Task: estimate the RPBE on rescaled rev-vdW-DF2 geometries result for δ-Ni2Si(100), Ni termination, with O in a subsurface interstitial site (in the b < a < c setting, O surface density 1.9 atoms/nm², most stable site in the first 2.15 Å below the surface) (remark: the same calculation in rev-vdW-DF2 missed its lab check on pure metals; a whole plane shifted sideways, so it may depend on the slab's size).
Answer: energy relative to adsorbed O 2.51 eV

Q: What does RPBE on rescaled rev-vdW-DF2 geometries give for O occupying a subsurface interstitial site under the tetragonal MoSi2(110) surface with mixed Mo/Si termination (5 O* per cell, areal density 9.3 nm⁻², weakest-binding one moved to its minimum-energy site 2.15–4.3 Å under the surface, other O* staying adsorbed) (remark: the same calculation in rev-vdW-DF2 missed its lab check on pure metals)?
A: The energy relative to adsorbed O is 3.20 eV.